Simulation summary

With r2SCAN, we obtain for Be2Sn2P3As in C2 (remark: doubtful) a mean electronic relative permittivity of 10.23 and a long-wavelength refractive index (mean over directions) of 3.198.